Crystal, Symmetry, Method, Result
triclinic C₁₂H₇NO₃, P1̄, r²SCAN+rVV10, V_zz at the N nucleus -2.38 ×10²¹ V/m²; asymmetry parameter of the electric field gradient at N 0.11; abs(C_Q) for N 1.18 MHz; highest ν_NQR(N) 0.916 MHz
monoclinic KEuP₄O₁₂, P2₁/c, DFT (r2SCAN), V_zz at the K nucleus -1.50 ×10²¹ V/m²; asymmetry parameter of the electric field gradient at K 0.72; abs(C_Q) for K 2.18 MHz; highest ν_NQR(K) 1.18 MHz
tetragonal La₂YRh₂, P4/mbm, DFT (r2SCAN), V_zz at the La nucleus -7.42 ×10²¹ V/m²; asymmetry parameter of the electric field gradient at La 0.20; abs(C_Q) for La 37.0 MHz; highest ν_NQR(La) 7.89 MHz; V_zz at the Y nucleus 4.81 ×10²¹ V/m²; asymmetry parameter of the electric field gradient at Y 0.00
monoclinic SrCa₆La, C2/m, DFT (r2SCAN), V_zz at the Sr nucleus 1.59 ×10²¹ V/m²; asymmetry parameter of the electric field gradient at Sr 0.60; abs(C_Q) for Sr 11.7 MHz; highest ν_NQR(Sr) 1.89 MHz; V_zz at the La nucleus -2.81 ×10²¹ V/m²; asymmetry parameter of the electric field gradient at La 0.71
cubic Ca₆Ag₁₆P, Im3̄m, DFT (r2SCAN), V_zz at the Ca nucleus -2.94 ×10²¹ V/m²; asymmetry parameter of the electric field gradient at Ca 0.00; abs(C_Q) for Ca 2.90 MHz; highest ν_NQR(Ca) 0.621 MHz; V_zz at the P nucleus 0.00 ×10²¹ V/m²
tetragonal Na₂TiSi₄O₁₁·2H₂O, P42₁2, DFT (r2SCAN), V_zz at the Na nucleus 0.74 ×10²¹ V/m²; asymmetry parameter of the electric field gradient at Na 0.11; abs(C_Q) for Na 1.86 MHz; highest ν_NQR(Na) 0.933 MHz; V_zz at the Ti nucleus 2.52 ×10²¹ V/m²; asymmetry parameter of the electric field gradient at Ti 0.00
Y4InSnO, Cmcm, DFT (r2SCAN), V_zz at the O nucleus 2.75 ×10²¹ V/m²; asymmetry parameter of the electric field gradient at O 0.01; abs(C_Q) for O 1.70 MHz; highest ν_NQR(O) 0.511 MHz
rhombohedral V₁₂Co, R3̄m, DFT (r2SCAN), V_zz at the Co nucleus -2.85 ×10²¹ V/m²; asymmetry parameter of the electric field gradient at Co 0.00; abs(C_Q) for Co 29.0 MHz; highest ν_NQR(Co) 6.21 MHz
C18H18N2O, P-1, r²SCAN+rVV10, V_zz at the O nucleus 17.4 ×10²¹ V/m²; asymmetry parameter of the electric field gradient at O 0.69; abs(C_Q) for O 10.8 MHz; highest ν_NQR(O) 3.01 MHz
hexagonal Y₁₀Si₃Sb₃, P6̄2m, DFT (r2SCAN), V_zz at the Si nucleus 2.57 ×10²¹ V/m²; asymmetry parameter of the electric field gradient at Si 0.20; V_zz at the Sb nucleus 9.58 ×10²¹ V/m²; asymmetry parameter of the electric field gradient at Sb 0.25; abs(C_Q) for Sb 126 MHz; highest ν_NQR(Sb) 37.3 MHz
rhombohedral SrAg₂PbBr₆, R3̄, r²SCAN+rVV10, V_zz at the Ag nucleus 0.49 ×10²¹ V/m²; asymmetry parameter of the electric field gradient at Ag 0.01; V_zz at the Sr nucleus 0.49 ×10²¹ V/m²; asymmetry parameter of the electric field gradient at Sr 0.01; abs(C_Q) for Sr 3.58 MHz; highest ν_NQR(Sr) 0.597 MHz
orthorhombic Ni₅As, Cmmm, DFT (r2SCAN), V_zz at the As nucleus 0.68 ×10²¹ V/m²; asymmetry parameter of the electric field gradient at As 0.55; abs(C_Q) for As 5.08 MHz; highest ν_NQR(As) 2.67 MHz